C-doped AlSb (F-43m, 6.25% of Sb sites substituted, 1.1×10²¹ cm⁻³), periodic dopant array, charge state q = 0, cell fixed to the undoped r2SCAN+rVV10 lattice, no SOC by TASK on r²SCAN geometries (remark: not checked against measurements) → E$_{VBM}$ − E$_{F}$ (pristine host, rigid bands, equal hole concentration) 0.283 eV, Fermi-level DOS of the undoped crystal in the rigid-band approximation (RBA) at the same hole density p 5.9e+21 per eV per cm³
BAs (F-43m) with Be on 3.12% of the B sites (1.1×10²¹ cm⁻³), periodic array of neutral dopants, at the undoped r2SCAN lattice, no spin-orbit coupling by r2SCAN (remark: not checked against measurements) → penetration of the Fermi level into the valence band 0.377 eV, conduction band edge energy measured from the Fermi level 1.690 eV
carbon-doped BAs (F-43m) with a dopant concentration of 5.7×10²⁰ atoms/cm³ (1.56% of the arsenic replaced), periodically repeated neutral dopants, lattice constants fixed at the undoped r2SCAN values, no SOC by TASK on r²SCAN geometries (remark: not checked against measurements) → distance of E$_{F}$ below the VB edge (undoped host, equal number of holes, jellium countercharge) 0.285 eV
diamond-structure Ge (Fd-3m) in which Mg replaces 1.56% of the atoms (N_Mg = 6.8×10²⁰ cm⁻³), neutral dopants arranged periodically, fixed undoped r2SCAN cell, without spin-orbit interaction, E$_{c}$ evaluated at L by TASK on r²SCAN geometries (remark: not checked against measurements; the band is ill-defined at some k-points; the Fermi level is uncertain) → penetration of the Fermi level into the valence band 0.439 eV, conduction band edge energy measured from the Fermi level 1.089 eV
beryllium-doped GaAlAs$_{2}$ (P-4m2) containing 6.8×10²⁰ cm⁻³ of substitutional Be_Ga (6.25% of that sublattice), non-SOC calculation, ordered alloy host at its undoped r2SCAN lattice constants, periodic neutral impurity array by r2SCAN (remark: not checked against measurements) → E$_{VBM}$ − E$_{F}$ (pristine host, rigid bands, equal hole concentration) 0.186 eV, Fermi-level DOS of the undoped crystal in the rigid-band approximation (RBA) at the same hole density p 5.9e+21 per eV per cm³